- AsLa2N [P4/mmm]: MACE-MPA-0 (machine-learned potential) atomic volume 24.5 Å^3/atom
- PdZr [P4/nmm]: rev-vdW-DF2 atomic volume 18.5 Å^3/atom
- Ag3Cu3Ti2 [Pmm2]: EAM (force field) atomic volume 15.7 Å^3/atom
- Sc2Mn3Ga [R-3m], at 5 GPa: TM atomic volume 13.9 Å^3/atom
- AgMoPd4 [Pmmm]: PET-OMAD-S (machine-learned potential) atomic volume 14.9 Å^3/atom
- Al6Cu2NiPt [P3m1], +0.5% (0001) biaxial strain: r²SCAN atomic volume 14.8 Å^3/atom
- LaO6SbTa [P312]: GGA-PBEsol atomic volume 14.4 Å^3/atom
- AgH [P63mc]: PBEsol+D3(BJ) atomic volume 10.3 Å^3/atom
- C4SiTa2Ti [P3m1]: r²SCAN atomic volume 12.9 Å^3/atom
- ordered Sn0.5Ge0.5Se0.5Te0.5 [R3m], uniaxial strain ∥ [0001]: +1%: rVV10 atomic volume 29.4 Å^3/atom
- Br3HgRb [Pm-3m]: PET-MAD-S 1.6 (machine-learned potential) atomic volume 34.5 Å^3/atom
- Hg2Zn2S3Te [R3m], +0.5% biaxial strain in the (11-20) plane: GGA-PBEsol atomic volume 24.3 Å^3/atom
- GaLaSeTe [Pm]: r²SCAN atomic volume 27.5 Å^3/atom
- At2ClLa [R3m], +3% (0001) biaxial strain: PET-MAD-S 1.6+D3(BJ) (machine-learned potential) atomic volume 41.4 Å^3/atom
- VNi2Si3 [P-4m2]: SevenNet-l3i5 (machine-learned potential) atomic volume 13.3 Å^3/atom
- CoIr [P3m1]: MACE-MPA-0 (machine-learned potential) atomic volume 13.0 Å^3/atom